{"formula": "bare W(110) substrate", "case": "ordered monolayer of the phosphonic acid C11H25O3P (R-PO(OH)2 → RPO3H* + ½ H2, R = undecyl), 4.72 molecules per square nanometre, with 1 in the computational cell", "xc": "r²SCAN+rVV10 on rev-vdW-DF2 geometries", "remark": "not checked against measurements", "SAM formation energy per molecule vs the unfunctionalized surface and gas-phase precursor (negative if exothermic) [eV]": -3.93, "work function Φ of the uncoated substrate [eV]": 5.02}
{"formula": "bare Cu(111) substrate", "case": "ordered monolayer of the thiol C7H8S (R-SH → RS* + ½ H2, R = benzyl), 4.55 molecules per square nanometre, with 2 in the computational cell", "xc": "optB88-vdW on rev-vdW-DF2 geometries", "remark": "not checked against measurements; without the metal adatoms that real thiolates bind", "SAM formation energy per molecule vs the unfunctionalized surface and gas-phase precursor (negative if exothermic) [eV]": -1.71}
{"formula": "bare Cu2O(111)", "case": "ordered monolayer of the phosphonic acid C6H6F9O3P (R-PO(OH)2 → RPO3H* + H*, R = 1H,1H,2H,2H-perfluorohexyl, H* on a surface anion), 2.15 molecules per nm², 2 per cell", "xc": "r²SCAN+rVV10 on rev-vdW-DF2 geometries", "remark": "not checked against measurements; a non-stoichiometric surface may be more stable; a proton has passed between the heads, so the equation gives their average form; includes a rearrangement of the surface", "SAM formation energy per molecule vs the unfunctionalized surface and gas-phase precursor (negative if exothermic) [eV]": -3.05}
{"formula": "alpha-phase Al2O3 with a clean exposed (0001) plane", "case": "ordered monolayer of the phosphonic acid C12H11O3P (R-PO(OH)2 → RPO3H* + H*, R = biphenyl-4-yl, H* on a surface anion), 5.11 molecules per square nanometre, with 2 in the computational cell", "xc": "optB88-vdW on rev-vdW-DF2 geometries", "remark": "not checked against measurements; protons moved, so the layer isn't quite the equation's product; includes a rearrangement of the surface", "SAM formation energy per molecule vs the unfunctionalized surface and gas-phase precursor (negative if exothermic) [eV]": -4.47}
{"formula": "bare Mo(110) substrate", "case": "ordered monolayer of the phosphonic acid C11H25O4P (R-PO(OH)2 → RPO3H* + ½ H2, R = 11-hydroxyundecyl), 3.58 molecules per square nanometre, with 1 in the computational cell", "xc": "rev-vdW-DF2", "remark": "not checked against measurements", "SAM formation energy per molecule vs the unfunctionalized surface and gas-phase precursor (negative if exothermic) [eV]": -3.51, "grafting energy per unit area from the vapour onto the ungrafted surface (negative = favourable) [eV/nm²]": -12.5, "work function Φ of the uncoated substrate [eV]": 4.86}
{"formula": "unmodified TiN (100) surface", "case": "ordered monolayer of the thiol C2H6S (R-SH → RS* + ½ H2, R = ethyl), 3.2 molecules per square nanometre, with 2 in the computational cell", "xc": "r²SCAN+rVV10 on rev-vdW-DF2 geometries", "remark": "not checked against measurements", "SAM formation energy per molecule vs the unfunctionalized surface and gas-phase precursor (negative if exothermic) [eV]": -1.40, "work function Φ of the uncoated substrate [eV]": 2.79}
{"formula": "bare (101) surface of anatase TiO2", "case": "ordered monolayer of the thiol C4H10S (R-SH → RS* + H*, R = butyl, H* on a surface anion), 3.45 molecules per square nanometre, with 2 in the computational cell", "xc": "optB88-vdW on rev-vdW-DF2 geometries", "remark": "not checked against measurements; protons moved, so the layer isn't quite the equation's product", "SAM formation energy per molecule vs the unfunctionalized surface and gas-phase precursor (negative if exothermic) [eV]": -1.21}